Simulation summary

* association complex formed by Mo(CH2CHCH2)4 and Zn(C2H5)2 in the gas phase before they exchange ligands to yield Mo(CH2CHCH2)3(C2H5) and Zn(CH2CHCH2)(C2H5), multiplicity = 1: PBE0-D3(BJ)//ωB97X-D3(BJ) (remark: not checked against measurements) enthalpy at 298 K with respect to the infinitely separated reactants -22.8 kJ/mol
* an O vacancy holding two H in amorphous InGaZnO4 of low density (4.75 g/cm³): DD-PBE0 (remark: a learned potential made the glass; not checked against measurements) site-to-site standard deviation of the +2/0 thermodynamic transition level 0.18 eV, site-to-site standard deviation of the +2/0 thermodynamic transition level, allowing any energy-lowering hop in each charge state 0.18 eV
* rhenium (space group P63/mmc), free-standing (10-11) nanofilm (thickness 0.42 nm), 4 atomic planes, both surfaces ending in Re 0.35 Å above the adjacent plane as cut: PBEsol on rescaled r2SCAN geometries DOS at E_F 1.25 states/(eV atom)
* bixbyite indium oxide (space group Ia-3), (Mg_In–Ge_In) defect complex, charge +1, spin 1/2, on the In site with 6 O at a mean 2.18 Å and the In site with 6 O at a mean 2.19 Å, about C1 symmetry, nucleus: In with 6 O at 2.14 to 2.27 Å, 4.59 Å from the atom with the most spin: DFT-HSE06 (remark: a lower, rearranged state exists; the isotropic part lacks core polarization) ¹¹⁵In isotropic hyperfine constant -63.6 MHz, axial hyperfine parameter b for indium-115 (with A∥ = a + 2b) 3.66 MHz
* CHOH on O/Ru(0001) at an O precoverage of 9.8 atoms/nm², simulation cell of 1.02 nm² in the surface plane: optB88-vdW//rev-vdW-DF2 (remark: the same calculation in rev-vdW-DF2 missed its lab check on clean surfaces) formation energy relative to CH4(g), H2O(g) and H2(g) 1.30 eV
* α-quartz silica (space group P3221), (H_i–S_O) defect complex, spin state with total moment 1 μB for defect charge 0 and 0 μB for defect charge -1, metastable form of the defect at charge 0: DFT-r2SCAN (remark: one charge is never the lowest (negative U)) mass-weighted displacement ΔQ between charge states 0 and -1 5.72 amu^½ Å, ΔR_max between charge states 0 and -1 0.58 Å
* Al-doped polar orthorhombic HfO2 (Pca2₁) with Al on 12.5% of cation sites and charge-compensating vacancies on 3.12% of O sites, biaxially strained (0%) (111) film, single Hf28Al4O62 SQS, coherent polarization reversal by exchange of the polar and nonpolar spacer layers: r2SCAN+rVV10 (remark: a more distorted form of the stress-free polar phase is lower; another path to the same state is lower) saddle-point volume per cation site 33.47 Å^3, calculated band gap (at the transition state) 4.39 eV
* theta-alumina, (H_i–V_Al) defect complex, charge 0, spin 1, on the Al site with 4 O at a mean 1.77 Å, about C1 symmetry, nucleus: Al with 4 O at 1.75 to 1.80 Å, 3.4 Å from the atom with the most spin: r2SCAN on HSE06 geometries (remark: the isotropic part lacks core polarization) ²⁷Al Fermi contact coupling A_iso -8.03 MHz, ²⁷Al dipolar hyperfine coupling b (A_∥ = a_iso + 2b) -0.30 MHz